DFT results

DFT (r2SCAN) run on Zn2Sn3O8 [C2/m] finished: magnetic moment = 0.00 μB/atom
r2SCAN+rVV10 run on Hf3AlO [Cmcm] finished: magnetic moment = 0.00 μB/atom
r2SCAN+U run on MoO3 [Ama2] finished: magnetic moment = 0.00 μB/atom
hybrid DFT (HSE06) run on CaLa8Sc7O24 [P-1] (remark: the magnetic order is undecided) finished: magnetic moment = 0.03 μB/atom
r2SCAN+rVV10 run on NiIn15Se16S8 [Cm] finished: magnetic moment = 0.00 μB/atom
r2SCAN+rVV10 run on Th5Os2 [C2/c] finished: magnetic moment = 0.00 μB/atom
DFT (r2SCAN) run on dugganite-type Pb3Zn3V2TeO14 finished: magnetic moment = 0.00 μB/atom
r2SCAN0 run on Y8RuSi7O28 [Cm] finished: magnetic moment = 0.00 μB/atom
r2SCAN+rVV10 run on BaEr2Te4 [Pnma] (remark: 4f moments left out) finished: magnetic moment = 0.00 μB/atom
vdW-DF3-opt2 run on Ba2Ga [I4/mmm] finished: magnetic moment = 0.00 μB/atom
hybrid DFT (HSE06) run on ordered AgAlSe1.5S0.5 [C2] finished: magnetic moment = 0.00 μB/atom
DFT (r2SCAN) run on Lu2Pt [Pnma] finished: magnetic moment = 0.00 μB/atom
DFT (r2SCAN) run on RbMg(CO3)F [P-62m] finished: magnetic moment = 0.00 μB/atom
r2SCAN+U run on AgVTeO6 [P-31c] finished: magnetic moment = 0.00 μB/atom
DFT (r2SCAN) run on LaMg2Cu9 [P63/mmc] finished: magnetic moment = 0.00 μB/atom
DFT (r2SCAN) run on LaNb3O9 [C2/m] finished: magnetic moment = 0.00 μB/atom
DFT (r2SCAN) run on Mg2Ru3O8 [C2/m] finished: magnetic moment = 0.00 μB/atom
DFT (r2SCAN) run on Li4Sn3Se8 [R-3m] finished: magnetic moment = 0.00 μB/atom
r2SCAN+rVV10 run on ScInTe2 [R-3m] finished: magnetic moment = 0.00 μB/atom
DFT (r2SCAN) run on Bi7O6F9 [Aem2] finished: magnetic moment = 0.00 μB/atom
r2SCAN+rVV10 run on Pt2InSb [P-6m2] finished: magnetic moment = 0.00 μB/atom
r2SCAN+rVV10 run on ScPd2Sn2 [Pmmn] finished: magnetic moment = 0.00 μB/atom
DFT (r2SCAN) run on Li2HfMoO6 [R3] finished: magnetic moment = 0.00 μB/atom
DFT (r2SCAN) run on Sc2NS [R-3m] finished: magnetic moment = 0.00 μB/atom